DFT results

Task: estimate the DFT (PBEsol) result for a (100) slab of SrMnRhGe$_2$ [I$\bar{4}$m2] (8.2 Å thick film).
Answer: average nearest-neighbour interatomic distance 2.563 angstrom, vertical distance between the film's topmost and bottommost nuclei 6.501 angstrom and shortest nearest-neighbor distance 2.403 angstrom

Q: What does r2SCAN meta-GGA give for a (10$\bar{1}$0) slab of Au$_5$CuSn$_6$ [P$\bar{3}$1m] (6.4 Å thick film)?
A: The average nearest-neighbour interatomic distance is 2.705 angstrom, the vertical distance between the film's topmost and bottommost nuclei is 4.246 angstrom and the shortest nearest-neighbor distance is 2.620 angstrom.

Task: estimate the r2SCAN meta-GGA result for a (311) slab of alpha-chromium metal (3.8 Å thick film) (remark: doubtful).
Answer: average nearest-neighbour interatomic distance 2.527 angstrom, vertical distance between the film's topmost and bottommost nuclei 3.570 angstrom and shortest nearest-neighbor distance 2.471 angstrom

Q: What does DFT (PBEsol) give for a (100) slab of Mn$_2$CrGeN [I4/mcm] (7.8 Å thick film) (remark: doubtful)?
A: The average nearest-neighbour interatomic distance is 1.978 angstrom, the vertical distance between the film's topmost and bottommost nuclei is 6.857 angstrom and the shortest nearest-neighbor distance is 1.807 angstrom.

Task: estimate the r2SCAN meta-GGA result for a (11$\bar{2}$0) slab of Cr$_2$ZnC [R$\bar{3}$m] (4.2 Å thick film).
Answer: average nearest-neighbour interatomic distance 2.116 angstrom, vertical distance between the film's topmost and bottommost nuclei 2.941 angstrom and shortest nearest-neighbor distance 1.938 angstrom

Q: What does DFT (PBEsol) give for the (11-20) surface of CsReF6 [R-3] (12.1 Å film)?
A: The average nearest-neighbour interatomic distance is 2.036 angstrom, the vertical distance between the film's topmost and bottommost nuclei is 10.81 angstrom and the shortest nearest-neighbor distance is 1.865 angstrom.

Q: What does DFT (PBEsol) give for a (101) film of Cu2Al5 (about 8 Å thick, with Ni for the outermost Cu)?
A: The average nearest-neighbour interatomic distance is 2.574 angstrom, the thickness between the outermost atoms is 7.616 angstrom and the minimum distance d$_{min}$ from a substitution site to any atom in the rest of the slab is 2.396 angstrom.

Task: estimate the r2SCAN meta-GGA result for a (11$\bar{2}$0) slab of YCr$_2$O$_6$ [P$\bar{3}$1m] (9.8 Å thick film).
Answer: average nearest-neighbour interatomic distance 1.819 angstrom, vertical distance between the film's topmost and bottommost nuclei 9.140 angstrom and shortest nearest-neighbor distance 1.613 angstrom

Task: estimate the r²SCAN+D3(BJ) result for a sheet of Li2RuBr6 [P-31m] (1 layer).
Answer: average nearest-neighbour interatomic distance 2.536 angstrom, thickness between the outermost atoms 2.907 angstrom and a-axis length 6.515 angstrom

Task: estimate the r2SCAN meta-GGA result for a (11$\bar{2}$0) slab of LaScNi$_2$Si$_2$ [P$\bar{3}$m1] (8.2 Å thick film).
Answer: average nearest-neighbour interatomic distance 2.501 angstrom, vertical distance between the film's topmost and bottommost nuclei 6.309 angstrom and shortest nearest-neighbor distance 2.293 angstrom

Task: estimate the HSE06 hybrid DFT result for a (11$\bar{2}$0) slab of Mg$_2$Cd$_2$S$_3$Te [R3m] (4.2 Å thick film).
Answer: average nearest-neighbour interatomic distance 2.445 angstrom, vertical distance between the film's topmost and bottommost nuclei 2.760 angstrom and shortest nearest-neighbor distance 2.352 angstrom

Q: What does HSE06 hybrid DFT give for a (010) slab of InGa$_2$AlO$_6$ [C2/c] (9.0 Å thick film)?
A: The average nearest-neighbour interatomic distance is 1.851 angstrom, the vertical distance between the film's topmost and bottommost nuclei is 8.737 angstrom and the shortest nearest-neighbor distance is 1.764 angstrom.